Simulation summary

With DFT-HSE06, we obtain for ScSbO$_{4}$ (space group I4$_{1}$md) a calculated band gap E$_{g}$ of 3.0 eV.

With DFT-r2SCAN, we obtain for Tc$_{5}$Si$_{3}$ (space group Pbam) a formation energy per atom of -0.3 eV/atom.

With r2SCAN+D4, we obtain for tolovkite (IrSbS) a shear modulus G of 99 GPa and a Young's modulus of 246 GPa.

With DFT-r2SCAN, we obtain for the (021) surface of ScWB4 (space group Cmmm) a specific surface energy of 2.6 J/m².

Calculations on Zr$_{3}$AlC (space group Cmcm) with DFT-r2SCAN yield a cell volume per atom of 18 Å³/atom.

With DFT-r2SCAN, we obtain for beta-uranium disilicide (space group P6/mmm) a solar absorptance α$_{s}$ (flat surface) of 40 %, a daylight transmittance at a film thickness of 10 nm of 23 %, a −ε$_{1}$/ε$_{2}$ at 633 nm of 0.11 and a spectral reflectance at 633 nm of 57 %.

Calculations on BaSbO$_{3}$ (space group Fm$\bar{3}$m) with the Bethe-Salpeter equation (on r2SCAN's bands) yield a lowest singlet exciton binding energy from the Bethe–Salpeter equation of 0.209 eV, a polarization-maximized oscillator strength of the lowest bright excitonic transition of 4.9 per nm³, a total oscillator strength f$_{tot}$ of the first bright exciton of 4.93 per nm³, an energy difference ΔE between the first non-dark singlet state and the lowest singlet state of 0.000 meV and an E(first bright exciton) − E(S$_{1}$) of 0.000 meV.

Calculations on Lu$_{3}$ZrN$_{4}$ (space group Cmmm) with DFT-r2SCAN yield a cell volume per atom of 13 Å³/atom.

With Boltzmann equation in PET-MAD, on a structure that the potential relaxed and DFT didn't, we obtain for TiTaRu$_{4}$AlGe (space group P4/mmm) (temperature: 300) a wave-like tunneling fraction of κ$_{L}$ at 300 K from the Boltzmann transport equation with a machine learning potential of 0.93 %, a four-phonon scattering rate normalized to the total rate for heat-carrying phonons at 300 K (BTE with MLP force constants) of 6.9 %, a κ-weighted median phonon MFP (MLIP, BTE, 300 K) of 34.0 nm, a phonon thermal conductivity along a at 300 K from the BTE with MLIP force constants of 18.94 W/m·K, a bb component of the lattice thermal conductivity tensor at 300 K (BTE with MLIP force constants) of 18.94 W/m·K and a c-axis κ$_{lat}$ at 300 K from Boltzmann transport with a machine-learned force field of 17.00 W/m·K.

Calculations on ZrSn$_{2}$O$_{6}$ (space group Cmmm) with DFT-r2SCAN yield a Young's modulus of 254 GPa.

With r2SCAN, harmonic, we obtain for KHg$_{2}$F$_{5}$ (space group P2$_{1}$/c) (element: F) a r2SCAN-calculated lowest optical vibrational frequency at Γ (minus sign for imaginary modes) of 45 cm^-1, a r2SCAN maximum zone-center phonon frequency without the nonanalytic correction of 380 cm^-1, a softest cell-doubling zone-boundary phonon in r2SCAN (imaginary frequencies given as negative) of 25 cm^-1, a frequency of the most unstable phonon mode from r2SCAN (negative, or 0 if all modes are stable) of 0 cm^-1, a maximum phonon wavenumber at the r2SCAN level of 389 cm^-1 and a ⟨ω$_{ph}$⟩ (r2SCAN) of 180 cm^-1.

Calculations on SrCaVMoO$_{6}$ (space group P2$_{1}$) (wavelength: 633, thickness: 10) with DFT-r2SCAN yield a ΔR between polarizations at 633 nm of 46 points, an average 400–700 nm optical absorption per particle volume for a small spherical nanoparticle in water of 4.7 μm² per μm³, an average 700–1350 nm optical absorption per particle volume for a small spherical nanoparticle in water of 38.8 μm² per μm³ and an avg. imaginary dielectric constant from band-to-band transitions (800–2500 nm) of 25.2.

Calculations on SrAg$_{4}$Au (space group P$\bar{6}$m2) with r2SCAN, from the Fermi surface yield an average plasma frequency ω$_{p}$ of 6.24 eV.

With r2SCAN, from the optical spectrum, we obtain for PdAlGe (space group Amm2) an ω$_{p}$,intra of 4.66 eV.

With DFT-r2SCAN, we obtain for Cr2Co2Rh2Ga7 (space group R-3m) a bulk modulus B of 152 GPa.

With DFT-HSE06, we obtain for K7Th6F31 (space group R3) a calculated minimum direct band gap of 9.21 eV.